Simulation summary

Q: What does DFT (r2SCAN) give for BiFe$_{2}$Y$_{5}$ (space group I4/mcm)?
A: The average volume per atom is 27 Å3/atom.